Crystal; Space group; Case; Method; Remark; Surface formation energy [J m⁻²]
Rb2Na3Br5; C2/m; (010) surface, 8.9 Å film; BEEF-vdW; doubtful: it includes the strain energy of another functional's geometry; 0.28